Simulation summary

PBEsol run on La2AgGa10 (C2/m) finished: electronic density of states near the Fermi level (within about 0.4 eV) = 0.310 states/eV per atom
PBEsol run on Nb3B2 (P4/mbm), point defect Au_Nb (6-fold site), substituted fraction x = 1/18 finished: electronic density of states near the Fermi level (within about 0.4 eV) = 0.380 states/eV per atom
optPBE-vdW run on A15 Cr3Ir, point defect Ti_Ir, substituted fraction x = 1/8 finished: electronic density of states near the Fermi level (within about 0.4 eV) = 1.341 states/eV per atom
MS2 run on WMo2Ru5 (Fmm2), neutral point defect Ru_W, 32-site supercell finished: electronic density of states near the Fermi level (within about 0.4 eV) = 0.872 states/eV per atom
PBEsol run on SrMg2SnSi (I4mm) finished: electronic density of states near the Fermi level (within about 0.4 eV) = 0.375 states/eV per atom
r²SCAN run on Mg3IrZn8 (Cm), neutral point defect C_i, 36-site supercell finished: electronic density of states near the Fermi level (within about 0.4 eV) = 0.234 states/eV per atom
HSE06 run on ZrTi2NiSi4 (Pm), point defect W_Zr, substituted fraction x = 1/4 (remark: doubtful: the average over energy may be far from the value at the Fermi level itself, and can even change the other way) finished: electronic density of states near the Fermi level (within about 0.4 eV) = 0.384 states/eV per atom
HISS run on AgCu6In (P-6m2) finished: electronic density of states near the Fermi level (within about 0.4 eV) = 0.188 states/eV per atom